Calculated properties

hafnon (HfSiO4), Sb dopant on a Hf site, charge -2, spin 1/2, about D2d symmetry, nucleus: Sb with 4 O at 2.25 Å, part of the defect and with the most spin; PBEsol on HSE06 geometries (remark: this charge is never the stable one; the isotropic part lacks core polarization; in a test radical the isotropic part was over 25% off the all-electron value); isotropic part of the ¹²¹Sb hyperfine tensor: -343 MHz; axial component (A∥ − A_iso)/2 of the antimony-121 hyperfine tensor: 508 MHz